Simulation summary

formula & space group & case & theory & remark & result \\
\hline
Si & - & Sn–Te defect pair (Sn_Si–Te_Si), charge +1, spin 1/2, about C3v symmetry, nucleus: Si with 4 Si at 2.35 to 2.36 Å, 4.49 Å from the atom with the most spin, mean of 3 alike & HSE06 & probably depends on the cell's size & N↑ − N↓ in the atom's Voronoi cell 0.002 electrons; PAW-sphere s spin population of the atom 0.001 electrons \\
monoclinic HfO2 & - & W–vacancy defect pair (W_Hf–V_Hf), charge -3, spin 1/2, about C1 symmetry, nucleus: Hf with 7 O at 1.92 to 2.32 Å, 3.98 Å from the atom with the most spin & r²SCAN on HSE06 geometries & - & N↑ − N↓ in the atom's Voronoi cell 0.002 electrons \\
HfO4Zr & #7 & F–N defect pair (F_O–N_O), polar orthorhombic phase, Hf and Zr in alternate (001) planes, charge -1, spin 1/2, on the O site with 1 Hf and 2 Zr at a mean 2.11 Å and the O site with 2 Hf and 2 Zr at a mean 2.19 Å, about C1 symmetry, nucleus: Hf with 7 O at 2.06 to 2.23 Å, 3.38 Å from the atom with the most spin & DD-PBE0 on HSE06 geometries & - & N↑ − N↓ in the atom's Voronoi cell 0.020 electrons \\
4H-SiC & P63mc & C on Si's site next to vanadium (V, which isn't a vacancy) on Si's site, 4H polytype, charge -1, spin 1, on the quasi-cubic site of Si and the quasi-cubic site of Si, about C1 symmetry, nucleus: Si with 4 C at 1.83 to 1.90 Å, 3.13 Å from the atom with the most spin & DD-PBE0 on HSE06 geometries & - & N↑ − N↓ in the atom's Voronoi cell 0.011 electrons \\
zinc-blende GeSi & - & interstitial vanadium, an ordered alloy, charge +2, spin 3/2, about Td symmetry, nucleus: Ge with 4 Si at 2.40 to 2.46 Å and 1 V at 2.82 Å, 2.82 Å from the atom with the most spin, mean of 6 alike & r²SCAN on HSE06 geometries & - & N↑ − N↓ in the atom's Voronoi cell 0.062 electrons \\
Ge & - & Si–H defect pair (Si_Ge–H_i), at the measured lattice, charge 0, spin 1/2, about C3v symmetry, nucleus: Ge with 4 Ge at 2.44 to 2.45 Å, 5.91 Å from the atom with the most spin, mean of 3 alike & DD-PBE0 on HSE06 geometries & this charge is never the stable one; probably depends on the cell's size & N↑ − N↓ in the atom's Voronoi cell 0.011 electrons \\
AlN & - & Hf–Zr defect pair (Hf_Al–Zr_Al), charge +1, spin 1/2, about C1 symmetry, nucleus: Hf with 4 N at 2.03 to 2.08 Å, part of the defect, 3.05 Å from the atom with the most spin & HSE06 & - & N↑ − N↓ in the atom's Voronoi cell 0.259 electrons; PAW-sphere s spin population of the atom 0.002 electrons; PAW-sphere p spin population of the atom 0.013 electrons; d-projected spin magnetization within the atom's PAW sphere 0.139 electrons \\
GaP & - & Si–vacancy defect pair (Si_Ga–V_P), charge -1, spin 1/2, about C1 symmetry, nucleus: P with 4 Ga at 2.35 to 2.40 Å, 2.4 Å from the atom with the most spin, mean of 2 alike & DD-PBE0 on HSE06 geometries & a lower, rearranged state exists & N↑ − N↓ in the atom's Voronoi cell 0.042 electrons \\
monoclinic O2Zr & #14 & Nb–Si defect pair (Nb_Zr–Si_Zr), charge 0, spin 1/2, about C1 symmetry, nucleus: Nb with 7 O at 2.00 to 2.51 Å, part of the defect and with the most spin & HSE06 & - & N↑ − N↓ in the atom's Voronoi cell 0.749 electrons; PAW-sphere s spin population of the atom 0.005 electrons; PAW-sphere p spin population of the atom 0.007 electrons; d-projected spin magnetization within the atom's PAW sphere 0.728 electrons \\
C & #227 & substitutional vanadium dopant, charge 0, spin 1/2, about D2d symmetry, nucleus: C with 3 C at 1.50 to 1.51 Å and 1 V at 1.81 Å, 1.81 Å from the atom with the most spin, mean of 4 alike & r²SCAN on HSE06 geometries & - & N↑ − N↓ in the atom's Voronoi cell 0.000 electrons \\
α-Al2O3 & R-3c & interstitial Co, charge +2, spin 3/2, about Ci symmetry, nucleus: Al with 6 O at 1.83 to 2.01 Å, 3.69 Å from the atom with the most spin, mean of 2 alike & HSE06 & - & N↑ − N↓ in the atom's Voronoi cell 0.002 electrons; PAW-sphere p spin population of the atom 0.001 electrons \\
HfSiO4 & I41/amd & Sc on Hf's site, charge +1, spin 1, about C1 symmetry, nucleus: Si with 4 O at 1.60 to 1.71 Å, 1.71 Å from the atom with the most spin & r²SCAN on HSE06 geometries & a lower, rearranged state exists & N↑ − N↓ in the atom's Voronoi cell -0.013 electrons \\
cubic O3Y2 & - & Hf dopant on an Y site (Hf_Y), charge 0, spin 1/2, on the Y site with 6 O at a mean 2.28 Å, about C1 symmetry, nucleus: Y with 6 O at 2.27 to 2.36 Å, 3.82 Å from the atom with the most spin & PBEsol on HSE06 geometries & - & N↑ − N↓ in the atom's Voronoi cell 0.117 electrons \\
hexagonal La2O3 & - & Si–vacancy defect pair (Si_La–V_La), charge -1, spin 1/2, about C1 symmetry, nucleus: La with 7 O at 2.26 to 2.93 Å, 2.51 Å from the atom with the most spin & PBEsol on HSE06 geometries & this charge is never the stable one & N↑ − N↓ in the atom's Voronoi cell -0.004 electrons \\
zinc-blende InP & F-43m & C on P's site next to P on In's site, charge 0, spin 1/2, about Cs symmetry, nucleus: P with 1 C at 1.79 Å and 2 P at 2.37 to 2.38 Å, part of the defect, 2.6 Å from the atom with the most spin & PBEsol on HSE06 geometries & - & N↑ − N↓ in the atom's Voronoi cell 0.145 electrons \\
rutile O2Sn & - & Zn dopant on a Sn site (Zn_Sn), charge +2, spin 2, about C2v symmetry, nucleus: Sn with 6 O at 2.00 to 2.16 Å, 2.16 Å from the atom with the most spin, mean of 2 alike & HSE06 & a lower, rearranged state exists & N↑ − N↓ in the atom's Voronoi cell -0.007 electrons; PAW-sphere s spin population of the atom -0.004 electrons; PAW-sphere p spin population of the atom -0.007 electrons; d-projected spin magnetization within the atom's PAW sphere -0.002 electrons; f component of the site's PAW-sphere spin magnetisation 0.001 electrons \\
β-N4Si3 & - & Si–Ti defect pair (Si_N–Ti_Si), charge +3, spin 1, on the N site with 3 Si at a mean 1.74 Å, about Cs symmetry, nucleus: Si with 3 N at 1.70 to 1.75 Å, 2.71 Å from the atom with the most spin, mean of 2 alike & HSE06 & - & N↑ − N↓ in the atom's Voronoi cell 0.047 electrons; PAW-sphere s spin population of the atom 0.002 electrons; PAW-sphere p spin population of the atom 0.010 electrons; d-projected spin magnetization within the atom's PAW sphere 0.005 electrons \\